Simulation summary

Crystal; Case; Functional; Remark; ⁷¹Ga quadrupole coupling C_Q (eQV_zz/h) [MHz]
amorphous InGaZnO4 of low density (5.53 g/cm³); "Ga atom (bonded to 4 O; 3.87 Å from the defect) at an O vacancy (charge +2; the missing O was bonded to 3 Ga and 1 Zn; nearest metals Ga at 2.1 Å, Zn at 2.3 Å, Ga at 2.4 Å, Ga at 2.4 Å and Ga at 3.1 Å)"; HSE06 on r2SCAN geometries; "such values missed their lab check; a learned potential made the glass"; 22.3